Simulation summary

DFT-PBEsol gives Rb2I2BrCl [Cm, No. 8] ([001], [010] shear strain component = +1.12%) a minimum optical phonon frequency ω_min at the Γ point (imaginary modes negative) of 22.23 cm-1, an average ε_∞ of 3.446 and a long-wavelength index of refraction (isotropic average) of 1.856.

N12 predicts that Cs2YbCl4 [I4/mmm, No. 139] (remark: 4f levels left out) has a calculated VBM–CBM gap of 5.4 eV.

mBEEF gives In2HfZn3 [P4/mmm, No. 123] a volume per atom of 19 Å³/atom.

MACE-MPA-0 (machine-learned potential) predicts that RhAuSn2 [P-3m1, No. 164] (remark: without LO-TO splitting) has a highest phonon wavenumber at q = 0 (without LO–TO splitting) of 175 cm-1.

DFT-PBEsol gives BSi2P [I-42d, No. 122] a formation energy per atom of -0.2 eV per atom.

PET-OMAD-S (machine-learned potential) gives InGa6As5Sb2 [Imm2, No. 44] (under biaxial strain of +2% in the (001) plane) a minimum optical phonon frequency ω_min at the Γ point (imaginary modes negative) of 35.91 cm-1.

LAK gives Cs2VMnF6 [Fm-3m] (on the lattice of Rb2VMnF6) a magnetic moment of 0.2 Bohr magnetons per atom.

DFT-r2SCAN gives ordered Sc0.75Ga0.25N [I4/mmm, No. 139] (at 2.5 gigapascals) a ΔV/V of -1.165 %.

HSE12s predicts that La2CuAl3 [Cm, No. 8] has a calculated VBM–CBM gap of 0.0 eV.

vdW-DF gives RhPt3 [Pm-3m, No. 221] a calculated VBM–CBM gap of 0.0 eV.

Experimentally, YOF (P4/nmm) has a = 3.91, c = 5.431 Å (tetragonal, single crystal). Experimentally, YOF (phase not stated) has a density of 5.18 g/cm³. DFT-r2SCAN predicts that tetragonal YOF [P4/nmm] has an a-axis lattice constant of 3.833 Å, a unit-cell parameter c of 5.450 Å, a ρ_calc of 5.138 g/cm^3, an average nearest-neighbor distance of 2.317 Å and an average distance from Y to its 8 nearest neighbors of 2.358 Å.

BEEF-vdW gives NaTlS2 [R-3m, No. 166] a volume per atom of 23 Å³/atom.

DFT-r2SCAN gives Mg2CdTe3 [Cc, No. 9] a static dielectric constant κ of 8.

mBEEF predicts that AgInTe2O8 [C2/m, No. 12] has a formation energy per atom of -1.1 eV per atom.

DFT-r2SCAN gives NaLaRuH6 [F-43m] a ρ_calc of 4.608 g/cm^3, an average nearest-neighbor distance of 1.900 Å, an a-axis lattice constant of 7.292 Å and a La-site bond length averaged over the 12 nearest neighbours of 2.581 Å.

DFT-r2SCAN predicts that MgTi2O4 [Fd-3m] (remark: without LO-TO splitting) has a highest phonon wavenumber at q = 0 (without LO–TO splitting) of 648 cm-1.

DFT-PBEsol gives BaSrCd4In2Ga2 [Amm2, No. 38] (remark: without LO-TO splitting) a highest phonon wavenumber at q = 0 (without LO–TO splitting) of 191 cm-1.

DFT-PBEsol gives Li2AgPSe3S [Cm] a formation energy per atom of -0.6 eV per atom.

r2SCAN+D3(BJ) gives ordered Ga0.875Al0.125Se [P3m1, No. 156] a hole eff. mass (directional harmonic avg.) of 0.372 m_0.

DFT-r2SCAN gives Ac2SeSBr2 [P-4m2, No. 115] (under biaxial strain of +1.5% in the (001) plane) a volume per atom of 34 Å³/atom.

r2SCAN+D3(BJ) gives Al3As3Si3Se2S [P31m, No. 157] a conduction-band effective mass of 0.49 m_0.

PET-MAD-S 1.6+D3(BJ) (machine-learned potential) gives In3Ga2Al2Sb7 [I-4m2, No. 119] a formation energy per atom of -0.2 eV per atom.

rVV10 gives KSnBrI2 [P21/m, No. 11] a conduction-band effective mass of 0.65 m_0.

SG4 gives BaAsF [Cmcm, No. 63] (under biaxial strain of +2% in the (001) plane) a volume per atom of 24 Å³/atom.